SnSi2Ge3 in Pmn21, (100) face, 6.1 Å layer with hydrogen surface passivation by r²SCAN => electron affinity 3.2 eV
Mn3Cd2Te5 in R3m, (11-20) face, film thickness 4.5 Å by GGA-PBEsol (remark: not the ground state) => electron affinity 4.2 eV
bismuth oxytelluride, (101) film, approximately 8 Å thick, indexed in the unit cell of the ordered structure by GGA-PBEsol => electron affinity 3.2 eV
Cd2AsCl in P3m1, (11-20) face, film thickness 4.4 Å by revPBE+D3(BJ) => electron affinity 3.4 eV
RbF, (001) film, about 11 Å thick, with K for the outermost Rb by PBE+D3 => electron affinity 0.9 eV
BiSbSeTe2 in P2/m, sheet, 1-layer slab by HSE03 => electron affinity 4.4 eV
SnTiSe4 in Imma, (110) face, film thickness 10.4 Å by GGA-PBE => electron affinity 5.2 eV
HfTiO4 in P-421m, (001) surface, 18.5 Å film by revPBE => electron affinity 2.4 eV